First-principles data

With phonons alone in r2SCAN, at 300 K, we obtain for CuS2 (space group Pa-3) an electronic mean free path ℓ at T = 300 K calculated with r²SCAN of 4.5 nm.
Calculations on Sr4Ta3VO12 (space group C2/m, monoclinic) with DFT (r2SCAN) yield a magnetic moment per atom of 0.10 μ_B/atom.
Calculations on a BiTeF(210) slab (space group P4/nmm, tetragonal) with DFT (r2SCAN) (remark: perhaps lowered by a distortion) yield an E_surf of 0.10 J m⁻².
With r2SCAN with the coupling to phonons, we obtain for Li4Cu3 (space group P6/mmm, hexagonal) (spin-orbit: if heavy) a γ (r2SCAN, with SOC correction if any) of 7.23 mJ/(mol K²).
With hybrid DFT (HSE06), we obtain for In2Se3 (space group Cmc21) (carriers: electrons) a minimum direct CB1–CB2 splitting near the CBM (HSE06, up to 5 eV) of 0.47 eV and a limited conduction-band DOS effective mass from HSE06 of 0.29 m0.
Calculations on In2Si2O7 (indium pyrosilicate) (space group P2_1/c, monoclinic) (wavelength: 248, thickness: 2000, diameter: 80, bias: 5, gap: HSE06, bands: semilocal) with AMSET (on r2SCAN's bands) yield a photodiode electron mobility μn of 52.9 cm² V⁻¹ s⁻¹ and a hole mobility in the photodiode of 0.6 cm² V⁻¹ s⁻¹.
With Boltzmann equation in PET-MAD, on a structure that the potential relaxed and DFT didn't, we obtain for AgBaCuSnS4 (space group P3_1, trigonal) (temperature: 300) a coherence fraction κC/κL at 300 K (MLIP, BTE) of 22.00 %, a τ_4ph⁻¹/τ_tot⁻¹ for heat-carrying phonons at T = 300 K (machine-learned potential, Boltzmann equation) of 14.1 %, a MLIP-BTE mean free path Λ50 at 50% thermal conductivity accumulation at 300 K of 35.1 nm, a κL along a at 300 K (MLIP, BTE) of 0.77 W/mK, a b-axis lattice thermal conductivity at 300 K (machine-learned interatomic potential, phonon BTE) of 0.77 W/mK and a lattice thermal conductivity κL in the c direction at 300 K from the phonon BTE with a machine learning interatomic potential of 0.81 W/mK.
With DFT (r2SCAN), we obtain for CaZr(BO3)2 (calcium zirconium borate) (space group R-3, rhombohedral) a lattice thermal conductivity along the most conductive direction at 300 K (BTE, r2SCAN) of 7.92 W/mK and a r2SCAN lattice thermal conductivity to linear CTE ratio κL/α at 300 K of 1.20 MW/m.